Computed values

PBE+D3(BJ) predicts that a 2D form of Sn₃SeS₅ (space group R3) (thickness 1 layer) (remark: doubtful) has an electron affinity of 5.2 eV. PBE+D4 gives the (100) theta-alumina surface (5.8 Å thin film) an electron affinity of 2.7 eV. Experimentally, Al2O3 (phase not stated) has an electron affinity of 1 eV. r2SCAN gives a sheet of MoSSe (space group P63mc) (3 layers) (remark: doubtful) an electron affinity of 3.7 eV. PBEsol gives a 2D form of SnSSe (remark: doubtful) an electron affinity of 5.4 eV. r2SCAN predicts that the (110) TiCoBi surface (space group F4̄3m) (6.3 Å thin film) has an electron affinity of 4.1 eV. LDA gives the (112̄0) InAl₂Sb₃ surface (space group P3m1) (9.0 Å thin film) an electron affinity of 4.0 eV. HSE06 gives the (11-20) surface of KO3Br (space group R3m) (8.9 Å film) an electron affinity of 1.8 eV. optB88-vdW predicts that a 2D form of WMo₂S₂Se₄ (space group Cm) (thickness 1 layer) has an electron affinity of 4.0 eV.